First-principles data

Compound & Space group & System & Theory & Remark & Result \\
\hline
HfV$_{2}$TiO$_{8}$ & Pmmm & - & PBE & doubtful & electronic DOS in a window of about ±0.4 eV centered on the Fermi energy 0.408 states/eV per atom; degree of spin polarisation around E$_{F}$ 96.32 % \\
SnReS$_{4}$ & P$\bar{6}$m2 & selenium substitutional on sulfur (next to 3 Re), substituted fraction x = 1/16 & optB88-vdW & - & electronic DOS in a window of about ±0.4 eV centered on the Fermi energy 0.350 states/eV per atom \\